| Compound | Space group | Functional | Result |
|---|---|---|---|
| CuCmO2 | P63/mmc | r²SCAN+U | crystal density 8.44 g/cm3; formation energy ΔEcp relative to the most competing phases 31 meV/atom |
| FMoN | P63mc | r²SCAN+D4 | crystal density 5.86 g/cm3; formation energy ΔEcp relative to the most competing phases 510 meV/atom; electronic DOS g(EF) 0.24 per eV per atom |